formula & symmetry & system & functional & remark & result \\
\hline
monoclinic ordered Hf₀.₅Zr₀.₅O₂ & Pc & H-O pair (Hᵢ–Oᵢ), polar orthorhombic phase, Hf and Zr in alternate (001) planes, charge -3, atom: Zr with 1 H at 1.93 Å and 8 O at 2.06 to 2.76 Å, 1.9 Å from the defect & DFT (r2SCAN) & - & Zr Bader charge q (ground state) 2.56 e; Zr Bader charge variation ΔQ with respect to the perfect lattice -0.11 e \\
gas-phase abstraction Rh(Me-amd)(CO)2 + H → Rh(CH3NC(CH3)NCH2)(CO)2 + H2 & - & Me-amd: N,N'-dimethylacetamidinate & transition-state theory with Eckart tunneling on PW6B95-D3(BJ)//ωB97X-D3(BJ) & not checked against measurements & log10 of the bimolecular rate constant in cm³/(molecule·s) at 100 °C (high-pressure limit) -11.4; log10 of the bimolecular rate constant in cm³/(molecule·s) at 200 °C (high-pressure limit) -11.3; log10 of the bimolecular rate constant in cm³/(molecule·s) at 300 °C (high-pressure limit) -11.2; log10 of the bimolecular rate constant in cm³/(molecule·s) at 400 °C (high-pressure limit) -11.1 \\